{"compound": "TiN (100), bare", "system": "reaction Zr(NMe2)4 → C8H23N4Zr* + H* (by C-H scission, on the surface's metal atoms; Zr(NMe2)4 = tetrakis(dimethylamido)zirconium) at a full inhibitor layer of aniline (bound by aniline → C6H6N* + ½ H2; 4.5 per nm²), 1.78 nm² cell, gas at 10 Pa", "method": "transition-state theory on optB88-vdW//r²SCAN+rVV10", "remark": "not checked against measurements; a higher saddle may lie on the way; an unconfirmed saddle; with estimated vibrations", "log10 of the reverse rate constant in s⁻¹ (250 °C)": 7.5, "log10 of the reaction probability per collision (250 °C)": -31.8}
{"compound": "clean W(110)", "system": "reaction [C5H7O2]* + MoOCl4 → Cl* + [C5H7O2]MoOCl3* at a full inhibitor layer of acetylacetone (enol) (bound by Hacac → C5H7O2* + ½ H2; 2.7 per nm²), 1.48 nm² cell, gas at 10 Pa", "method": "transition-state theory on r²SCAN+rVV10", "remark": "not checked against measurements; each molecule is taken to wait as the bound ion; from a constrained structure, not a true saddle; other bonds change too; the top may be a constrained point on the way into the layer; with estimated vibrations", "log10 of the reverse rate constant in s⁻¹ (400 °C)": 10.3}